Simulation summary

| crystal | space group | theory | effective mass of electrons [m0] |
|---|---|---|---|
| Ag1 F5 K2 Rb2 | C2/m, no. 12 | r²SCAN | 0.65 |
| F6 Mg1 Pb1 | Fm$\bar{3}$m, no. 225 | r²SCAN | 0.65 |
| Ge1 Mg1 O8 P2 | C2/m, no. 12 | r2SCAN-L | 0.60 |
| MgCdHgTe3 | Imm2 | rMGGAC | 0.17 |
| K2NaRhH6 | P-3m1 | MS1 | 0.81 |
| Y2Sc2AlN5 | R3m | EV93 | 0.26 |
| Ag1 In1 S4 Sn1 | I$\bar{4}$, no. 82 | r²SCAN | 0.22 |
| Al2 As2 Ga2 P1 Sb1 | P2, no. 3 | HISS | 0.19 |
| O8 Sr3 Ta2 | R$\bar{3}$m, no. 166 | r²SCAN | 0.44 |
| Ac1 Cs1 F4 | P4/mmm, no. 123 | r²SCAN | 0.54 |
| Be2 Cd1 Se3 | Cc, no. 9 | HISS | 0.37 |
| Al2 As5 B1 Ga1 In1 | Cm, no. 8 | DFT-LDA | 0.33 |
| MgHg3SeTe3 | Cm | mBJ | 0.06 |
| Se1 Te4 Zn5 | I$\bar{4}$, no. 82 | r2SCAN+rVV10 | 0.11 |
| LiBiSSe | R3m | GGA-PBEsol | 0.21 |
| Cd8 S2 Se1 Te5 | P1, no. 1 | HISS | 0.13 |